Zr4N2O5 (I4cm), -2% biaxial strain in the (110) plane; r2SCAN+rVV10; energy relative to the unstrained cell 12.59 meV/atom; mean in-plane stress, positive in tension -8.668 GPa
perovskite BiSrO3, +3% biaxial strain in the (010) plane; PET-OMAD-S (machine-learned potential); energy relative to the unstrained cell 14.60 meV/atom; mean in-plane stress, positive in tension 4.851 GPa